substitutional fluorine impurity (F_O) in amorphous In-Ga-Zn-O of composition In:Ga:Zn = 1:4:1, on a threefold-coordinated O site with Ga neighbors at 1.81, 1.93 and 1.94 Å in the pristine host
functional: HISS
remark: a learned potential made the glass; not checked against measurements; one site in one model; one of its charges may have a lower form; the ion has left its site, so it's more like an interstitial near a neutral vacancy
(-/+) thermodynamic transition level below the conduction band edge: -0.17 eV

monoclinic hafnium dioxide (No. 14), Ni interstitial, total magnetization (μB): 1 for q = +3, 0 for q = +2
functional: DD-r2SCAN + one-dimensional multiphonon theory with HSE06 coupling
remark: the host also self-traps holes; the repulsion is overstated; depends on where the coupling is taken; such values missed their lab check badly, and real capture can be far faster
direct nonradiative multiphonon hole capture cross section at T = 300 K, initial charge state +2: 4.7e-21 cm²

orthorhombic (Pca2_1) Hf0.5Zr0.5O2(001) ferroelectric capacitor with O-terminated IrO2(100) electrodes at zero bias, 8 cation planes thick, ordered alloy, rutile IrO2 strained to fit the film, abrupt single-domain model, polarization counted from cubic fluorite, with 1 O removed for each outermost cation at its top interface, polarized toward the top interface, at the interface that the polarization points toward
functional: r2SCAN+rVV10
remark: not checked against measurements; some inner layers became tetragonal or distorted; an electrode reconstructed; the film reconstructed here
surface density of contacts between the film's Zr and the electrode's Ir: 8.8 per nm²
d_min(Zr_film–Ir_electrode): 2.55 Å
interatomic distance averaged over Zr(film)···Ir(electrode) contacts: 2.92 Å
surface density of contacts between the film's Hf and the electrode's Ir: 8.8 per nm²
d_min(Hf_film–Ir_electrode): 2.76 Å
interatomic distance averaged over Hf(film)···Ir(electrode) contacts: 3.02 Å

oxygen–nitrogen-vacancy complex in the vicinity of the Si(001)–Si3N4 interface, 2.1 Å from interface 1 on the amorphous Si3N4 side
functional: HSE06 hybrid DFT
remark: one site in one model; a lower state of another sort isn't counted; includes a wider rearrangement of the stack; the defect moves or rebonds away from this site; not checked against measurements
oxygen binding energy referenced to the free atom for a Fermi level in the middle of the silicon band gap (positive when bound): 8.64 eV